## monoclinic Cd$_2$Cs$_2$LaS$_6$Sc (space group C2/m, #12), 1 + 1 superlattice
r²SCAN results
mean distance from La to its 6 nearest neighbours: 2.913 Å
mean distance from Sc to its 6 nearest neighbours: 2.700 Å